First-principles data

| formula | symmetry | method | remark | energy of mixing from ZnSeF and ZnSF in the C2 structure [meV/atom] |
|---|---|---|---|---|
| Zn₂SeSF₂ | P1, #1 | AM05+U | doubtful: it includes the strain energy of another functional's geometry | 4.763 |